Calculated properties

Mg2SeS (space group P6_3mc) by PBEsol → static permittivity 7.1
CuAu-ordered AlGaAs2 (space group P-4m2) by PBE (remark: doubtful) → static permittivity 14.1
matlockite PbFCl, at 6 GPa by PBEsol → static permittivity 21.7
Ga2O3 (space group C2/c) by PBEsol → static permittivity 15.6 [experiment: Ga2O3 (C2/m): static permittivity = 10.2]
ScAlN2 (space group C2/m) by PBEsol → static permittivity 40.5
ZrO2 (space group P4_2/nmc), +2.4% uniaxial strain along [110] by PBEsol → static permittivity 70.9 [experiment: unstrained ZrO2 (tetragonal, P42/nmc): static permittivity = 26 (ceramic, 298 K, at 100 kHz)]
wurtzite AlN (space group P6_3mc), +1.2% uniaxial strain along [11-20] by PBE → static permittivity 8.8 [experiment: unstrained AlN (2H, P63mc): static permittivity = 8.5]
In2SeS (space group Pm), -1% uniaxial strain along [100] by PBE+D3(BJ) (remark: doubtful) → static permittivity 10.5
YAlO3 (space group R-3) by LDA → static permittivity 14.7 [experiment: YAlO3 (Pnma): static permittivity = 15.7 (at 10 GHz)]
Zr2N2ClBr (space group Pmm2), -0.8% biaxial strain in the (001) plane by PBE+D3(BJ) → static permittivity 16.3
MgZn3O4 (space group Pmm2) by PBE (remark: doubtful) → static permittivity 9.1
Na6S5O (space group P31m), -1.5% biaxial strain in the (0001) plane by PBEsol (remark: doubtful) → static permittivity 8.0
CaCdZnS3 (space group P3m1), +2% biaxial strain in the (0001) plane, other dimensions held by PBE → static permittivity 10.7
Cd3ZnS4 (space group P-43m), at 3 GPa by LDA (remark: doubtful) → static permittivity 9.1
In2Te5 (space group I4/m) by PBEsol (remark: doubtful) → static permittivity 24.7
KLi6BiO6 (space group R-3m), +1% uniaxial strain along [1-100] by PBE → static permittivity 10.9